[r2SCAN+rVV10] trigonal RbKZn2AsP (P3m1): zz component of the Rb electric-field-gradient tensor in its principal axis system = -6.15 ×10²¹ V/m², electric field gradient asymmetry η at the rubidium nucleus = 0.00, modulus of the rubidium nuclear quadrupole coupling e²Qq/h = 19.9 MHz, highest nuclear quadrupole resonance frequency of rubidium = 9.93 MHz, zz component of the K electric-field-gradient tensor in its principal axis system = -1.55 ×10²¹ V/m², electric field gradient asymmetry η at the potassium nucleus = 0.00
[r2SCAN+rVV10] Rb2SrZn2S4 (C2/m): conduction-band effective mass = 0.31 m_0
[r2SCAN+U] CuSO4·3H2O (Cc): E_f = -1.2 eV atom⁻¹; vs expt.: formation enthalpy = -1684.3 kJ/mol for CuSO4(H2O)3, or -1.1638 eV/atom (bonattite, 298.15 K)
[r2SCAN+rVV10] tetragonal LiTlBr4 (I-4): zz component of the Li electric-field-gradient tensor in its principal axis system = -0.006 ×10²¹ V/m², electric field gradient asymmetry η at the lithium nucleus = 0.00, modulus of the lithium nuclear quadrupole coupling e²Qq/h = 0.0063 MHz, highest nuclear quadrupole resonance frequency of lithium = 0.0031 MHz, zz component of the Tl electric-field-gradient tensor in its principal axis system = -0.88 ×10²¹ V/m², electric field gradient asymmetry η at the thallium nucleus = 0.00
[r2SCAN] orthorhombic Li5Sr2Ag5 (Pmmm): ε_2^inter(3 eV) = 1.9, ε_2^inter(5 eV) = 2.7
[r2SCAN+rVV10] monoclinic Ga2Te2S (Cc): energy above the convex hull = 33 meV atom⁻¹, energy of cohesion = 3.33 eV atom⁻¹, mass per unit volume = 4.97 g/cm³, ΔE_f with SOC = -0.497 eV atom⁻¹
[r2SCAN] rhombohedral YZn9In2 (R-3m): Y 4d PDOS per atom integrated over occupied states = 2.8, occupied Y 4d band centre relative to E_F = -2.64 eV, Zn 3d PDOS per atom integrated over occupied states = 10, occupied Zn 3d band centre relative to E_F = -8.07 eV, In 5s PDOS per atom integrated over occupied states = 1.5, occupied In 5s band centre relative to E_F = -5.50 eV
[r2SCAN] orthorhombic Pd8AlSb2 (Immm): Pd 4d PDOS per atom integrated over occupied states = 9.4, occupied Pd 4d band centre relative to E_F = -3.14 eV, Al 3p PDOS per atom integrated over occupied states = 2.0, occupied Al 3p band centre relative to E_F = -3.90 eV, Sb 5s PDOS per atom integrated over occupied states = 1.5, occupied Sb 5s band centre relative to E_F = -10.47 eV
[r2SCAN+rVV10] monoclinic Ti2AsSe6 (C2/m): unscreened plasma energy of the conduction electrons = 2.19 eV, lowest unscreened intraband plasma energy over electric-field directions = 0.72 eV, energy of the lowest-lying plasmon = 7.37 eV, solar absorptance α_s (opaque) = 60 %, daylight transmittance of a 10 nm film = 48 %, spectral width of the indefinite-permittivity range = 0.10 eV
[r2SCAN] hexagonal MnRuGe (P-62m): unscreened plasma energy of the conduction electrons = 2.97 eV, lowest unscreened intraband plasma energy over electric-field directions = 2.31 eV, energy of the lowest-lying plasmon = 20.11 eV, solar absorptance α_s (opaque) = 49 %, daylight transmittance of a 10 nm film = 18 %, spectral width of the indefinite-permittivity range = 0.00 eV
[HSE06] orthorhombic Ba2InSbTe5 (Pnma): calculated band gap E_g = 1.2 eV
[r2SCAN+rVV10 shifted to the HSE06 gap] orthorhombic ordered KI0.8Cl0.2 (Immm): absorption threshold for vertical transitions at α = 1 μm⁻¹ = 5.07 eV, calculated offset of the absorption onset above the band gap = 0.09 eV, absorption threshold for vertical transitions at α = 10 μm⁻¹ = 6.06 eV, absorption coefficient at 589 nm from direct transitions = 0.00 per μm, ideal solar cell efficiency η (thickness L = 0.5 μm, direct absorption) = 0.0 %
[r2SCAN+rVV10] triclinic C14H18ClNO2 (P-1): conduction-band effective mass = 2.90 m_0
[r2SCAN] TaNb12In3 (Pmmm): ε_2^inter(3 eV) = 18, ε_2^inter(5 eV) = 10
[r2SCAN+U] LaW8O24 (I4/mmm): electronic density of states at the Fermi level N(E_F) = 0.13 per eV per atom
[r2SCAN+rVV10] Y2Te3 (Fddd): pressure coefficient of the band gap dE_g/dP = -126 meV/GPa, calculated band gap volume deformation potential = 4.44 eV, calculated V(∂E_g^dir/∂V) = 4.63 eV, bulk modulus = 35.2 GPa
[r2SCAN] orthorhombic Mg6In5Bi (Immm): wavelength of the reflectance dip = 740 nm, reflectance at the dip = 75 %
[r2SCAN] Mg5Au4In (P4/mmm): average Bader charge of Mg = 1.60 e, average Bader charge of Au = -1.73 e, average Bader charge of In = -1.08 e
[r2SCAN+rVV10 shifted to the HSE06 gap] RbAuNpS3 (Cmcm): calculated offset of the absorption onset above the band gap = 0.10 eV, absorption threshold for vertical transitions at α = 10 μm⁻¹ = 2.27 eV, absorption coefficient at 589 nm from direct transitions = 2.4 per μm, ideal solar cell efficiency η (thickness L = 0.5 μm, direct absorption) = 20.9 %
[r2SCAN+rVV10] AgXeF9 (I4/m): atomic volume = 14 Å3/atom
[r2SCAN+rVV10] monoclinic Nb5S8 (C2/m): plasma frequency = 1.69 eV, root-mean-square Fermi velocity = 2.79 ×10⁵ m/s, λ × ρ_0 = 51.1 ×10⁻¹⁶ Ω m², lowest Drude plasma frequency = 1.16 eV, ω_p,max = 2.22 eV, resistivity–mean free path product along the best axis = 30.4 ×10⁻¹⁶ Ω m²
[r2SCAN+U+rVV10] cubic Cs2CdVBr6 (Fm-3m): conduction-band effective mass = 0.31 m_0
[r2SCAN] orthorhombic La2RhGa3 (Fmmm): absorption cross section per particle volume (C_abs/V) for a small sphere immersed in water, 400 to 700 nm = 21 μm²/μm³, absorption cross section per particle volume (C_abs/V) for a small sphere immersed in water, 700 to 1350 nm = 6.6 μm²/μm³
[r2SCAN] Ba3CuPu2O9 (C2/m): conduction-band effective mass = 36.00 m_0
[r2SCAN+rVV10 shifted to the HSE06 gap] SrLaCuTe3 (Cmcm): calculated offset of the absorption onset above the band gap = 0.59 eV, absorption threshold for vertical transitions at α = 10 μm⁻¹ = 2.87 eV, absorption coefficient at 589 nm from direct transitions = 3.0 per μm, ideal solar cell efficiency η (thickness L = 0.5 μm, direct absorption) = 15.9 %
[r2SCAN] tetragonal LaPd2PtSi (I4mm): electronic density of states at the Fermi level N(E_F) = 0.52 per eV per atom
[r2SCAN] Rb3KRu2O8 (P-3m1): O 2p PDOS per atom integrated over occupied states = 4.8, occupied O 2p band centre relative to the VBM = -3.70 eV
[r2SCAN] tetragonal Y2Al (I4/mmm): Y 4d projected DOS at the Fermi level (states/eV per Y atom) = 0.86, Al 3p projected DOS at the Fermi level (states/eV per Al atom) = 0.26
[r2SCAN+U] triclinic ZnNi2O4 (P1): onset of opposite-spin states below the top of the valence band = 0.62 eV, conduction band edge splitting ΔE_c between spin channels = 0.53 eV
[r2SCAN] orthorhombic CuNi2S3 (Fdd2): E_f = -0.4 eV atom⁻¹
[r2SCAN+SOC] monoclinic Tl2SnGeCl6 (Cm): hole-band spin splitting = 28 meV, conduction-electron spin splitting = 54 meV, spin-splitting strength α in the conduction band = 0.31 eV Å
[r2SCAN] monoclinic Ba2Pt6SnSi (C2/m): unscreened plasma energy of the conduction electrons = 3.29 eV, lowest unscreened intraband plasma energy over electric-field directions = 2.80 eV, energy of the lowest-lying plasmon = 11.57 eV, solar absorptance α_s (opaque) = 45 %, daylight transmittance of a 10 nm film = 24 %, spectral width of the indefinite-permittivity range = 0.00 eV